We ran r²SCAN on Ti5MoRh4 in P4/mmm (remark: metallic, and in good metals electrons carry most of the heat) and found that its bulk over shear modulus is 6.20, its longitudinal sound speed is 5.39 km/s, its transverse sound speed is 1.96 km/s, its mean sound speed is 2.23 km/s, its Debye temperature is 270 K and its minimum lattice thermal conductivity is 0.86 W/(m K).
When LaZn6Ga2 in P4/mmm is calculated with r²SCAN (remark: metallic, and in good metals electrons carry most of the heat), the bulk over shear modulus is 1.94, the longitudinal sound speed is 4.36 km/s, the transverse sound speed is 2.41 km/s, the mean sound speed is 2.68 km/s, the Debye temperature is 310 K and the minimum lattice thermal conductivity is 0.77 W/(m K).
We ran r²SCAN on CaRhZn2Ga in Imm2 (remark: metallic, and in good metals electrons carry most of the heat) and found that its bulk over shear modulus is 3.45, its longitudinal sound speed is 4.19 km/s, its transverse sound speed is 1.92 km/s, its mean sound speed is 2.16 km/s, its Debye temperature is 246 K and its minimum lattice thermal conductivity is 0.65 W/(m K).
We ran r²SCAN on LaYGa6 in P-6m2 (remark: metallic, and in good metals electrons carry most of the heat) and found that its bulk over shear modulus is 1.65, its longitudinal sound speed is 4.48 km/s, its transverse sound speed is 2.60 km/s, its mean sound speed is 2.88 km/s, its Debye temperature is 314 K and its minimum lattice thermal conductivity is 0.72 W/(m K).
We ran r²SCAN on CeOsSi in P4/nmm (remark: metallic, and in good metals electrons carry most of the heat) and found that its bulk over shear modulus is 1.82, its longitudinal sound speed is 3.88 km/s, its transverse sound speed is 2.19 km/s, its mean sound speed is 2.43 km/s, its Debye temperature is 265 K and its minimum lattice thermal conductivity is 0.61 W/(m K).
We ran r²SCAN on Y3Pt2Si3 in Cmcm (remark: metallic, and in good metals electrons carry most of the heat) and found that its bulk over shear modulus is 1.65, its longitudinal sound speed is 5.11 km/s, its transverse sound speed is 2.96 km/s, its mean sound speed is 3.28 km/s, its Debye temperature is 363 K and its minimum lattice thermal conductivity is 0.84 W/(m K).
When CoGe(BO3)2 in R-3 is calculated with r2SCAN+U, the bulk over shear modulus is 1.88, the longitudinal sound speed is 8.18 km/s, the transverse sound speed is 4.56 km/s, the mean sound speed is 5.08 km/s, the Debye temperature is 734 K and the minimum lattice thermal conductivity is 2.3 W/(m K).
When ScNbSi2 in P2/c is calculated with r²SCAN (remark: metallic, and in good metals electrons carry most of the heat), the bulk over shear modulus is 1.61, the longitudinal sound speed is 7.42 km/s, the transverse sound speed is 4.33 km/s, the mean sound speed is 4.80 km/s, the Debye temperature is 563 K and the minimum lattice thermal conductivity is 1.4 W/(m K).
We ran r²SCAN on Sc12C5O in C2/m (remark: metallic, and in good metals electrons carry most of the heat) and found that its bulk over shear modulus is 2.00, its longitudinal sound speed is 6.67 km/s, its transverse sound speed is 3.65 km/s, its mean sound speed is 4.07 km/s, its Debye temperature is 468 K and its minimum lattice thermal conductivity is 1.2 W/(m K).
We ran r²SCAN on CoAuS2 in P63/mmc and found that its bulk over shear modulus is 2.42, its longitudinal sound speed is 4.79 km/s, its transverse sound speed is 2.47 km/s, its mean sound speed is 2.77 km/s, its Debye temperature is 321 K and its minimum lattice thermal conductivity is 0.82 W/(m K).
We ran r²SCAN on Na6GaP3 in P-1 and found that its bulk over shear modulus is 1.43, its longitudinal sound speed is 4.98 km/s, its transverse sound speed is 3.00 km/s, its mean sound speed is 3.31 km/s, its Debye temperature is 349 K and its minimum lattice thermal conductivity is 0.76 W/(m K).
When C16H10AgClN4O6 in P-1 is calculated with r2SCAN+rVV10, the bulk over shear modulus is 3.23, the longitudinal sound speed is 3.79 km/s, the transverse sound speed is 1.77 km/s, the mean sound speed is 2.00 km/s, the Debye temperature is 268 K and the minimum lattice thermal conductivity is 0.83 W/(m K).